rhombohedral Al₄C₃ (#166) by HSE06 -> formation energy -0.20 eV atom⁻¹; vs experimental value: formation enthalpy = -208.8 kJ/mol (298.15 K)
CaIn2Te4 (Cccm) by PBEsol -> orientationally averaged effective hole mass (harmonic average) 0.392 m_0, polycrystalline shear modulus in the Voigt-Reuss-Hill approximation 14.00 GPa, isotropic Young's modulus in the Voigt–Reuss–Hill (VRH) scheme 36.07 GPa, ν (Hill average) 0.288, longitudinal wave velocity of the polycrystalline aggregate 2.892 km/s
delafossite LaCuO₂ (#166), +1.2% biaxial strain in the (0001) plane by rev-vdW-DF2 (remark: doubtful: the differences between the cells may be largely numerical noise or rounding) -> lowest zone-center optical phonon frequency (negative if imaginary) 106.5 cm⁻¹
monoclinic MgSnO₃ (#12) by evGW@r²SCAN -> calculated smallest valence-to-conduction band gap at the same k-point 5.174 eV